Crystal; Space group; Case; Method; Remark; net spin magnetisation per cell [μ_B]; Highest spin moment of any atom [μ_B]
In6P5Sb; P3m1, #156; neutral vacancy on the In sublattice (site 4 of 6), supercell of 36 atoms; r2SCAN; doubtful: the moment doesn't fit the electron count, so bands are partly filled on this k-mesh; 2.111; 0.304